Simulation summary

compound  theory  volume added by the dopant [Å³]  energy left once the dopant is taken out [eV]  volume change left once the dopant is taken out, in size [Å³]
wide sample 6 of the Si0.5Ge0.5/amorphous Ti0.50(Si,Ge)0.50 junction with Ge replaced by B at site 6 of atomic plane 1 (neighbour shell of 1 Ti, 1 Ge and 2 Si)  r2SCAN  -17.2  0.0026  2.0
gallium impurity occupying germanium site 3 in plane 5, surrounded by 1 Ge and 3 Si, at an amorphous Ti0.50(Si,Ge)0.50 contact on Si0.5Ge0.5 (sample 13)  r2SCAN  -3.49  4e-05  0.17
interstitial B in the amorphous film of an a-Ti0.50Si0.50/Si contact (site 1, 2 Ti and 4 Si neighbors, wide sample 8)  r2SCAN  4.91  0.0023  0.0091
a-Pt0.50Si0.50/Si (contact sample 4, dopant: S_Si, plane 2, site 2, NN: 4 Si)  r2SCAN  4.40  0.00061  0.13
P-doped a-Ti0.50(Si,Ge)0.50/Si0.5Ge0.5 contact (wide sample 3, dopant on Si site 3 in plane 5, coordination: 1 Ge + 3 Si)  r2SCAN  -0.142  -0.00062  0.25
atom of selenium inserted among 4 Ti, 2 Ge and 1 Si neighbours in a void of the amorphous Ti0.62(Si,Ge)0.38 contact film on Si0.5Ge0.5 (sample no. 4, site no. 1)  r2SCAN  14.4  0.00038  0.032
Al for Ge in the film (site 17, with 5 Ti, 1 Ge and 3 Si as neighbours) at a contact of amorphous Ti0.50(Si,Ge)0.50 on Si0.5Ge0.5, wide sample 3  r2SCAN  0.862  0.00091  0.11
a-Ti0.50Si0.50/Si (contact sample 1, dopant: P_Si, plane 2, site 1, NN: 4 Si)  r2SCAN  -0.214  0.00059  0.022
substitutional carbon impurity at the amorphous-Ti0.50Si0.50-on-Si contact (sample 4, atomic plane 2, Si site 3, first shell of 1 Ti and 4 Si)  r2SCAN  -20.3  0.00055  0.0052
S dopant occupying Si site 8 in the amorphous Ti0.50Si0.50 contact film on Si (wide sample 9, neighboring atoms: 5 Ti and 3 Si)  r2SCAN  8.31  0.32  4.1
substitutional boron impurity at the amorphous-Pt0.50Si0.50-on-Si contact (sample 2, atomic plane 1, Si site 1, first shell of 2 Pt and 2 Si)  r2SCAN  -13.9  -0.044  1.6
Al for Si in plane 2 (site 3, with 2 Ti and 4 Si as neighbours) at a contact of amorphous Ti0.50Si0.50 on Si, sample 14  r2SCAN  0.0603  5e-05  0.035
substitutional tin impurity at the amorphous-Ti0.50Si0.50-on-Si contact (sample 7, atomic plane 1, Si site 3, first shell of 4 Ti and 2 Si)  r2SCAN  5.91  0.0018  0.13
a-Ti0.50Si0.50/Si (contact sample 14, dopant: As_Si, plane 4, site 1, NN: 4 Si)  r2SCAN  3.01  0.00089  0.33
B impurity occupying Si site 1 in the amorphous Y0.33Si0.67 contact film on Si (sample 4, neighbouring atoms: 1 Y and 3 Si)  r2SCAN  -14.4  0.0024  0.94
S-doped a-Ti0.50(Si,Ge)0.50/Si0.5Ge0.5 contact (wide sample 5, dopant on Si site 1 in plane 4, coordination: 2 Ge + 2 Si)  r2SCAN  -1.88  0.00091  0.54
a-Ni0.50Si0.50/Si (contact sample 1, dopant: B_Si, plane 4, site 1, NN: 4 Si)  r2SCAN  -10.2  0.00040  0.052
Sb for Si in plane 2 (site 2, with 4 Si as neighbours) at a contact of amorphous Ti0.33Si0.67 on Si, sample 4  r2SCAN  4.22  0.00071  0.0081
substitutional gallium impurity at the amorphous-Ti0.50Si0.50-on-Si contact (sample 7, atomic plane 2, Si site 3, first shell of 1 Ti and 4 Si)  r2SCAN  1.13  -0.00022  0.078
Sn for Si in plane 3 (site 2, with 4 Si as neighbours) at a contact of amorphous Mo0.33Si0.67 on Si, sample 2  r2SCAN  6.62  6e-05  0.30
Sn-for-Si substitution in layer 1 of a-Ti0.50(Si,Ge)0.50/Si0.5Ge0.5 interface sample 13 (site 1, NN: 2 Ge + 2 Si)  r2SCAN  8.08  0.00079  0.032
a-Ti0.50Ge0.50/Ge contact sample 2 with interstitial B in the film (site 1, neighbors: 3 Ti, 5 Ge)  r2SCAN  6.41  0.00035  0.061
a-Co0.50Si0.50/Si (contact sample 2, dopant: P_Si, plane 4, site 2, NN: 4 Si)  r2SCAN  -0.759  0.00011  0.045
As substituting for Ge in plane 3 at the interface of amorphous Ti0.33(Si,Ge)0.67 on Si0.5Ge0.5 (site 4, with 1 Ti, 1 Ge and 3 Si neighbors, sample 4)  r2SCAN  0.750  0.00060  0.22